Simulation summary

gaseous MnI, name: manganese monoiodide; r2SCAN-D4//ωB97X-D3(BJ) (remark: the quintet is spin-contaminated, so the true gap may differ much); electronic energy of the S = 2 state relative to the S = 3 state: 0.81 eV
gaseous Cr(PF3), name: (trifluorophosphine)chromium; ωB97M-V//ωB97X-D3(BJ) (remark: the quintet is spin-contaminated, so the true gap may differ much); electronic energy of the S = 2 state relative to the S = 3 state: 0.24 eV